Pb2ZrTiO6 (PZT 50/50) (R3m), substitutional chromium on the lead site (CrPb), at the 3a Wyckoff position with 9 O nearest neighbours, average distance 2.77 Å; r2SCAN with HSE06 band edges (remark: a lower state may be missing; this method missed its lab check on levels); zero phonon line (hole capture at charge 0): 2.15 eV; relaxation energy (hole capture at charge 0): 1.28 eV; mean phonon energy (hole capture at charge 0): 39 meV; classical barrier to nonradiative capture (hole capture at charge 0): 0.15 eV; emission width at 300 K (hole capture at charge 0): 0.66 eV
Al3InAs4 (P-43m), substitutional lead on the aluminum site (PbAl), ordered alloy; HSE06 (remark: this method missed its lab check on levels); zero phonon line (hole capture at charge 0): 1.41 eV; relaxation energy (hole capture at charge 0): 0.21 eV; mean phonon energy (hole capture at charge 0): 29 meV; lower bound on the Huang Rhys factor (hole capture at charge 0): 7.3; classical barrier to nonradiative capture (hole capture at charge 0): 1.72 eV; emission peak if radiative (hole capture at charge 0): 1.20 eV
c-boron nitride, interstitial manganese (Mn_{i}); HSE06 (remark: a lower state may be missing; a charge may not be stable; this method missed its lab check on levels); zero phonon line (hole capture at charge 0): 4.77 eV; relaxation energy (hole capture at charge 0): 0.68 eV; mean phonon energy (hole capture at charge 0): 115 meV; lower bound on the Huang Rhys factor (hole capture at charge 0): 6.0; classical barrier to nonradiative capture (hole capture at charge 0): 6.11 eV; emission peak if radiative (hole capture at charge 0): 4.08 eV
AlGa3P4 (P-43m), substitutional fluorine on the phosphorus site (FP), ordered alloy; r2SCAN with HSE06 band edges; zero phonon line (electron capture at charge +2): 1.16 eV; relaxation energy (electron capture at charge +2): 0.22 eV; mean phonon energy (electron capture at charge +2): 23 meV; lower bound on the Huang Rhys factor (electron capture at charge +2): 9.7; classical barrier to nonradiative capture (electron capture at charge +2): 1.00 eV; emission width at 300 K (electron capture at charge +2): 0.26 eV
fluorite calcium fluoride, substitutional erbium on the calcium site (ErCa); HSE06 (remark: this method missed its lab check on levels); zero phonon line (hole capture at charge 0): 8.91 eV; relaxation energy (hole capture at charge 0): 1.89 eV; mean phonon energy (hole capture at charge 0): 45 meV; lower bound on the Huang Rhys factor (hole capture at charge 0): 42.0; classical barrier to nonradiative capture (hole capture at charge 0): 6.49 eV; emission peak if radiative (hole capture at charge 0): 7.01 eV
C-type lanthanum oxide, interstitial chlorine (Cl_{i}); DD-RSH-CAM (remark: a lower state may be missing; the guest may have taken a host atom's site; this method missed its lab check on levels); zero phonon line (electron capture at charge 0): 3.89 eV; relaxation energy (electron capture at charge 0): 1.57 eV; mean phonon energy (electron capture at charge 0): 39 meV; lower bound on the Huang Rhys factor (electron capture at charge 0): 40.8; classical barrier to nonradiative capture (electron capture at charge 0): 0.85 eV; emission peak if radiative (electron capture at charge 0): 2.31 eV
B-tantalum pentoxide (C2/c), substitutional iron on the tantalum site (FeTa); DD-RSH-CAM (remark: this method missed its lab check on levels); zero phonon line (electron capture at charge -1): 3.56 eV; relaxation energy (electron capture at charge -1): 1.75 eV; mean phonon energy (electron capture at charge -1): 51 meV; lower bound on the Huang Rhys factor (electron capture at charge -1): 34.6; classical barrier to nonradiative capture (electron capture at charge -1): 0.47 eV; emission peak if radiative (electron capture at charge -1): 1.81 eV
c-boron arsenide, interstitial platinum (Pt_{i}); HSE06 (remark: a lower state may be missing; this method missed its lab check on levels); zero phonon line (electron capture at charge +1): 1.59 eV